Computed values

Crystal; System; Functional; Remark; Result
amorphous InGaZnO4 (cooled at 270 K/ps); Zn atom (bonded to 5 O at 1.89 to 2.20 Å), defect-free, quenched sample 7; HSE06 on r²SCAN geometries; "such values missed their lab check; a learned potential made the glass"; quadrupole coupling C_Q of ⁶⁷Zn -6.9 MHz
a-In-Zn-O (cation ratio In:Zn = 1:3); Zn atom (bonded to 4 O at 1.89 to 2.03 Å), defect-free, quenched sample 2; HSE06 on r²SCAN geometries; "such values missed their lab check; a learned potential made the glass"; quadrupole coupling C_Q of ⁶⁷Zn 18.4 MHz
amorphous oxide with a metal composition of In:Ga:Zn = 5:1:6; "Zn atom (bonded to 4 O; 2.41 Å from the defect) at interstitial H (charge -1; as a hydroxyl; nearest metals Zn at 2.4 Å, Zn at 2.5 Å, In at 2.7 Å, Zn at 2.9 Å and Zn at 3.3 Å)"; HSE06 on r²SCAN geometries; "such values missed their lab check; a learned potential made the glass; it may ionize in a larger cell; metals trap two of the electrons, and in HSE06 such forms are almost never as stable as charge +1"; quadrupole coupling C_Q of ⁶⁷Zn 18.4 MHz
a-In-Zn-O (cation ratio In:Zn = 1:5); Zn atom (bonded to 4 O at 1.91 to 1.98 Å) (the higher in coupling of 2 such), defect-free, quenched sample 2; r²SCAN with semicore states; "such values missed their lab check; a learned potential made the glass"; quadrupole coupling C_Q of ⁶⁷Zn 26.2 MHz
a-Ga-Zn-O (cation ratio Ga:Zn = 1:2); "Zn atom (bonded to 4 O; 3.28 Å from the defect) at interstitial H (charge +1; as a hydroxyl; nearest metals Ga at 2.4 Å, Zn at 2.5 Å, Zn at 2.6 Å, Ga at 2.8 Å and Zn at 3.1 Å)"; r²SCAN; "such values missed their lab check; a learned potential made the glass"; "quadrupole coupling C_Q of ⁶⁷Zn 28.4 MHz; field-gradient asymmetry η 0.41"
amorphous oxide with a metal composition of In:Ga:Zn = 2:2:1; Zn atom (bonded to 5 O at 1.93 to 2.30 Å), defect-free, quenched sample 8; r²SCAN; "such values missed their lab check; a learned potential made the glass"; "quadrupole coupling C_Q of ⁶⁷Zn -26.8 MHz; field-gradient asymmetry η 0.61"
amorphous oxide with a metal composition of In:Ga:Zn = 2:1:2; Zn atom (bonded to 4 O at 1.95 to 2.02 Å), defect-free, quenched sample 3; LAK on r²SCAN geometries; "such values missed their lab check; a learned potential made the glass; the sign means little, as η is near 1"; quadrupole coupling C_Q of ⁶⁷Zn -14.2 MHz
amorphous oxide with a metal composition of In:Ga:Zn = 10:1:1; "Zn atom (with a share of the trapped electrons; neighbours O at 1.91 and 1.93 Å; nearest metal In at 2.57 Å; 4.62 Å from the defect) at interstitial H (charge -1; as a hydroxyl; nearest metals In at 2.6 Å, Ga at 2.6 Å, Ga at 2.8 Å, In at 2.8 Å and In at 3.1 Å)"; HSE06 on r²SCAN geometries; "such values missed their lab check; a learned potential made the glass; it may ionize in a larger cell; metals trap two of the electrons, and in HSE06 such forms are almost never as stable as charge +1; includes a lasting rearrangement of the glass"; "quadrupole coupling C_Q of ⁶⁷Zn 45.1 MHz; field-gradient asymmetry η 0.34"
amorphous In-Ga-Zn oxide (In:Ga:Zn = 1:3:2); "Zn atom (bonded to 5 O; to 4 O without the defect; 3.98 Å from the defect) at an O vacancy (charge +2; the missing O was bonded to 2 In and 1 Zn; nearest metals In at 2.2 Å, In at 2.5 Å, Zn at 2.7 Å, Ga at 3.4 Å and Ga at 3.5 Å)"; LAK on r²SCAN geometries; "such values missed their lab check; a learned potential made the glass; includes a lasting rearrangement of the glass"; quadrupole coupling C_Q of ⁶⁷Zn -19.3 MHz
amorphous Ga-Zn oxide (Ga:Zn = 1:5); "Zn atom (with a share of the trapped electrons; neighbours O at 1.92, 1.96 and 2.31 Å; nearest metal Ga at 2.60 Å; 1.61 Å from the defect) at an O vacancy (charge 0; the missing O was bonded to 1 Ga and 2 Zn; nearest metals Ga at 1.6 Å, Zn at 1.6 Å, Zn at 1.7 Å, Zn at 3.2 Å and Ga at 3.3 Å)"; LAK on r²SCAN geometries; "such values missed their lab check; a learned potential made the glass"; "quadrupole coupling C_Q of ⁶⁷Zn 28.3 MHz; field-gradient asymmetry η 0.12"
amorphous oxide with a metal composition of In:Ga:Zn = 4:2:3; Zn atom (bonded to 5 O at 1.97 to 2.26 Å), defect-free, quenched sample 4; r²SCAN; "such values missed their lab check; a learned potential made the glass"; "quadrupole coupling C_Q of ⁶⁷Zn 13.4 MHz; field-gradient asymmetry η 0.89"
amorphous oxide with a metal composition of In:Ga:Zn = 1:3:6; "Zn atom (bonded to 4 O; to 5 O without the defect; 2.31 Å from the defect) at an O vacancy (charge 0; the missing O was bonded to 2 Ga and 1 Zn; nearest metals Ga at 1.3 Å, Ga at 1.7 Å, Zn at 2.3 Å, Ga at 3.1 Å and Zn at 3.1 Å)"; HSE06 on r²SCAN geometries; "such values missed their lab check; a learned potential made the glass"; quadrupole coupling C_Q of ⁶⁷Zn 23.1 MHz
amorphous oxide with a metal composition of In:Ga:Zn = 1:2:1; "Zn atom (bonded to 4 O; 3.43 Å from the defect) at an O vacancy (charge 0; the missing O was bonded to 1 In and 2 Ga; nearest metals Ga at 1.4 Å, In at 1.7 Å, Ga at 2.9 Å, Zn at 3.3 Å and Ga at 3.4 Å)"; LAK on r²SCAN geometries; "such values missed their lab check; a learned potential made the glass; the sign means little, as η is near 1"; quadrupole coupling C_Q of ⁶⁷Zn -21.7 MHz
amorphous oxide with a metal composition of In:Ga:Zn = 3:1:2; "Zn atom (bonded to 4 O; 2.48 Å from the defect) at interstitial H (charge -1; as a hydroxyl; nearest metals Zn at 2.5 Å, Ga at 2.6 Å, Zn at 2.6 Å, Zn at 2.6 Å and In at 2.7 Å)"; r²SCAN; "such values missed their lab check; a learned potential made the glass; it may ionize in a larger cell; metals trap two of the electrons, and in HSE06 such forms are almost never as stable as charge +1; includes a lasting rearrangement of the glass"; "quadrupole coupling C_Q of ⁶⁷Zn -25.4 MHz; field-gradient asymmetry η 0.75"
amorphous oxide with a metal composition of In:Ga:Zn = 1:1:2; "Zn atom (bonded to 4 O; 3.62 Å from the defect) at an O vacancy holding one H (charge +1; as H on metal; the missing O was bonded to 2 In and 2 Zn; nearest metals Zn at 1.8 Å, In at 2.1 Å, In at 2.3 Å, Zn at 2.5 Å and In at 3.1 Å)"; r²SCAN; "such values missed their lab check; a learned potential made the glass"; "quadrupole coupling C_Q of ⁶⁷Zn 24.9 MHz; field-gradient asymmetry η 0.50"
amorphous oxide with a metal composition of In:Ga:Zn = 1:1:4; "Zn atom (bonded to 4 O; to 5 O without the defect; 2.58 Å from the defect) at an O vacancy (charge 0; the missing O was bonded to 1 Ga and 3 Zn; nearest metals Zn at 1.5 Å, Ga at 1.6 Å, Zn at 2.2 Å, Zn at 2.6 Å and Zn at 2.8 Å)"; LAK on r²SCAN geometries; "such values missed their lab check; a learned potential made the glass; includes a lasting rearrangement of the glass"; quadrupole coupling C_Q of ⁶⁷Zn 31.2 MHz